First-principles data

r2SCAN+rVV10 run on non-crystalline HfO2, reaction Hf-O + CH3OH → Hf-OCH3 + H-O of one molecule with one Hf-O bond, at one 2.4 Å bond picked for a low transition state, with the attacked Hf bonded to 6 O, and the leaving O to 4 Hf at angles of 88°, 122° and 132° to the bond, with the molecule beside it, before it reacts (remark: a learned potential made the glass; other bonds change too) finished: Bader charge on Hf at the site of attack = 2.67 e, AIM charge on the departing oxygen atom = -1.35 e, net Bader charge on the reacting molecule's O = -1.25 e, net Bader charge on the transferring H = 0.65 e
r2SCAN+rVV10 run on non-crystalline Hf2Si2O5N2, reaction Hf-O + HF → Hf-F + H-O of one molecule with one Hf-O bond, at one 2.23 Å bond picked as typical, with the attacked Hf bonded to 3 O and 2 N, and the leaving O to 1 Si and 2 Hf at angles of 117° and 129° to the bond, before the molecule comes (remark: a learned potential made the glass) finished: Bader charge on Hf at the site of attack = 2.42 e, AIM charge on the departing oxygen atom = -1.52 e